Computed values

When a polar Pca2_1 Hf0.5Zr0.5O2(001) slab between the (110) faces of two tungsten electrodes shorted together (8-cation-plane film, ordered cation arrangement, bcc W electrodes strained in-plane to match the film, sharp interfaces, single domain, P referenced to the cubic fluorite phase and pointing up, H interstitial between cation planes 2 and 3 counted from the bottom, 1 per 79 Å², charge-neutral supercell) is calculated with PBEsol with a finer k-mesh on r2SCAN+rVV10 geometries (remark: not checked against measurements), the E_f of the added H vs. H2 at 0 K (uncorrected) is 0.90 eV.